Calculated properties

In$_2$GaBP$_4$ in P1, no. 1
functional: PBEsol
ΔE relative to the Pmm2 configuration: -11.80 meV/atom